Al_3 adsorbed on the (2×1) O/Mo(110) surface with 0.50 ML O in triply coordinated sites (minimum-energy geometry found, adsorbate–surface reaction allowed) was studied in r2SCAN+rVV10 (remark: this method missed its lab check; it reacts with the surface, and a lower structure may well be missing), where its −E_form per atom of the adsorbed cluster, relative to isolated adatoms (positive = stable) equals 0.58 eV, its formation energy per atom with respect to bulk metal equals -0.40 eV and its energy released per atom on forming the adsorbed cluster from free gas-phase atoms (positive if exothermic) equals 4.14 eV. a 4-atom Al cluster on monolayer 1T-SnS2 (lowest form found, unreacted with the surface) was studied in rev-vdW-DF2 (remark: the same calculation in r2SCAN+rVV10 missed its lab check; the intact adatom is only metastable; rests on an intact structure that is metastable against reacting with the surface; the flat form isn't level), where its −E_form per atom of the adsorbed cluster, relative to isolated adatoms (positive = stable) equals 0.37 eV. Within r2SCAN+rVV10, a supported Pt cluster (3 atoms) on clean TiO2(110) in the rutile structure (lowest-energy structure found, unreacted with the surface) (remark: this method missed its lab check; depends on the slab's thickness) is found to have a −E_form per atom of the adsorbed cluster, relative to isolated adatoms (positive = stable) of 1.33 eV, an energy cost of splitting off one atom as an isolated adatom of 2.26 eV, a formation energy per atom with respect to bulk metal of 2.21 eV and an energy released per atom on forming the adsorbed cluster from free gas-phase atoms (positive if exothermic) of 3.90 eV. Bi_5 on Si(111):CH3, one CH3 per outermost Si atom (lowest-energy structure found, unreacted with the surface) was studied in r2SCAN+rVV10 (remark: this method missed its lab check), where its −E_form per atom of the adsorbed cluster, relative to isolated adatoms (positive = stable) equals 1.79 eV, its energy cost of splitting off one atom as an isolated adatom equals 1.28 eV, its energy released per atom on forming the adsorbed cluster from free gas-phase atoms (positive if exothermic) equals 1.95 eV and its energy required to break up into separate 3- and 2-atom clusters on the surface equals 2.41 eV. Within r2SCAN+rVV10, a 6-atom titanium cluster adsorbed on the α-cristobalite SiO2(101) surface bearing 2.4 trimethylsiloxy and 2.4 OH groups per nm² (lowest-energy structure found, unreacted with the surface) (remark: this method missed its lab check; may include a change of the surface itself; an atom lies within the surface; includes the cost of raising sunken adatoms to the surface; a much lower form may have been missed; rests on an intact structure that is metastable against reacting with the surface; the program warned about an electronic state; the flat form may be barely stable, or a saddle; the heaped form may be barely stable, or a saddle; the flat form isn't level) is found to have a −E_form per atom of the adsorbed cluster, relative to isolated adatoms (positive = stable) of 1.76 eV. Within rev-vdW-DF2, a 2-atom Ni cluster on 4H-SiC(0001), with one H on each top Si atom (lowest form found, including any reaction with the surface) (remark: the same calculation in r2SCAN+rVV10 missed its lab check; it reacts with the surface, and a lower structure may well be missing) is found to have a −E_form per atom of the adsorbed cluster, relative to isolated adatoms (positive = stable) of 0.31 eV and a formation energy per atom with respect to bulk metal of 1.54 eV. Within HSE06+D3(BJ)//r2SCAN+rVV10, a 4-atom Au cluster on hydroxylated monoclinic HfO2(-111), with 2.3 terminal OH and 2.3 bridging OH per nm² (lowest form found, unreacted with the surface) (remark: the same calculation in r2SCAN+rVV10 missed its lab check) is found to have a −E_form per atom of the adsorbed cluster, relative to isolated adatoms (positive = stable) of 1.41 eV, an energy released per atom on forming the adsorbed cluster from free gas-phase atoms (positive if exothermic) of 2.41 eV and an energy required to break up into separate 2- and 2-atom clusters on the surface of 0.67 eV. a 6-atom Fe cluster on monolayer MoTe2 (lowest form found, unreacted with the surface) was studied in PBEsol (remark: the same calculation in r2SCAN+rVV10 missed its lab check; an atom lies within the surface; includes the cost of raising sunken adatoms to the surface; a larger cell may hold a lower, longer shape), where its −E_form per atom of the adsorbed cluster, relative to isolated adatoms (positive = stable) equals -0.70 eV and its energy cost of splitting off one atom as an isolated adatom equals 0.02 eV. Within r2SCAN+rVV10, a 2-atom Fe cluster on Ta(110) (lowest form found, unreacted with the surface) (remark: this method missed its lab check) is found to have a −E_form per atom of the adsorbed cluster, relative to isolated adatoms (positive = stable) of 0.08 eV, an energy cost of splitting off one atom as an isolated adatom of 0.16 eV, a formation energy per atom with respect to bulk metal of 0.44 eV and an energy released per atom on forming the adsorbed cluster from free gas-phase atoms (positive if exothermic) of 4.44 eV. Within r2SCAN+rVV10, Sb_5 cluster on the clean RuO2(110) surface (lowest-energy structure found, unreacted with the surface) (remark: this method missed its lab check; the slab's magnetism may be an artefact) is found to have a −E_form per atom of the adsorbed cluster, relative to isolated adatoms (positive = stable) of 0.40 eV, an energy cost of splitting off one atom as an isolated adatom of 0.49 eV, an energy released per atom on forming the adsorbed cluster from free gas-phase atoms (positive if exothermic) of 3.30 eV and an energy required to break up into separate 3- and 2-atom clusters on the surface of 0.16 eV. a 3-atom Mg cluster on bare NiSi(010), in the setting Pnma, whose b is the shortest axis (lowest form found, unreacted with the surface) was studied in RPBE (remark: the same calculation in r2SCAN+rVV10 missed its lab check; the thin slab distorts; the surface is metastable, as it has a lower form), where its −E_form per atom of the adsorbed cluster, relative to isolated adatoms (positive = stable) equals -0.03 eV, its energy cost of splitting off one atom as an isolated adatom equals -0.06 eV, its formation energy per atom with respect to bulk metal equals -0.63 eV and its energy released per atom on forming the adsorbed cluster from free gas-phase atoms (positive if exothermic) equals 1.97 eV. Sb_6 cluster on the clean InP(110) surface (lowest-energy structure found, unreacted with the surface) was studied in HSE06+D3(BJ)//r2SCAN+rVV10 (remark: the same calculation in r2SCAN+rVV10 missed its lab check), where its −E_form per atom of the adsorbed cluster, relative to isolated adatoms (positive = stable) equals 0.94 eV, its energy released per atom on forming the adsorbed cluster from free gas-phase atoms (positive if exothermic) equals 3.09 eV and its energy required to break up into separate 4- and 2-atom clusters on the surface equals 1.43 eV. a 2-atom In cluster on Ir(111) (lowest form found, unreacted with the surface) was studied in RPBE (remark: the same calculation in r2SCAN+rVV10 missed its lab check), where its −E_form per atom of the adsorbed cluster, relative to isolated adatoms (positive = stable) equals -0.01 eV, its energy cost of splitting off one atom as an isolated adatom equals -0.01 eV and its energy released per atom on forming the adsorbed cluster from free gas-phase atoms (positive if exothermic) equals 2.81 eV. a 2-atom Sn cluster on bare β-Si3N4(0001) (lowest form found, unreacted with the surface) was studied in HSE06+D3(BJ)//r2SCAN+rVV10 (remark: the same calculation in r2SCAN+rVV10 missed its lab check; the surface is metastable, as it has a lower form), where its −E_form per atom of the adsorbed cluster, relative to isolated adatoms (positive = stable) equals 0.26 eV, its energy cost of splitting off one atom as an isolated adatom equals 0.52 eV and its energy released per atom on forming the adsorbed cluster from free gas-phase atoms (positive if exothermic) equals 4.40 eV. a cluster of 3 Mg atoms on adsorbate-free Ge(100) in the p(2×2) buckled-dimer reconstruction (lowest-energy structure found, unreacted with the surface) was studied in rev-vdW-DF2 (remark: the same calculation in r2SCAN+rVV10 missed its lab check; may include a change of the surface itself; a much lower form may have been missed; the heaped form may be barely stable, or a saddle; the flat form isn't level), where its −E_form per atom of the adsorbed cluster, relative to isolated adatoms (positive = stable) equals 0.04 eV, its energy cost of splitting off one atom as an isolated adatom equals 0.04 eV, its formation energy per atom with respect to bulk metal equals -0.18 eV and its energy released per atom on forming the adsorbed cluster from free gas-phase atoms (positive if exothermic) equals 1.55 eV. a 6-atom Mg cluster on monolayer 1T-HfS2 (lowest form found, unreacted with the surface) was studied in rev-vdW-DF2 (remark: the same calculation in r2SCAN+rVV10 missed its lab check), where its −E_form per atom of the adsorbed cluster, relative to isolated adatoms (positive = stable) equals -0.14 eV, its energy cost of splitting off one atom as an isolated adatom equals -0.21 eV, its formation energy per atom with respect to bulk metal equals 0.17 eV, its energy released per atom on forming the adsorbed cluster from free gas-phase atoms (positive if exothermic) equals 1.20 eV, its energy required to break up into separate 4- and 2-atom clusters on the surface equals 0.19 eV and its energy required to break up into separate 3- and 3-atom clusters on the surface equals -0.01 eV.